compound	space group	system	method	remark	defect formation energy E^f for a mid-gap Fermi level [eV]
tetragonal Al2S3	I41/amd, No. 141	aluminum self-interstitial, in the growth environment that most promotes this defect	r2SCAN with HSE06 band edges	further charges may be stable	-1.07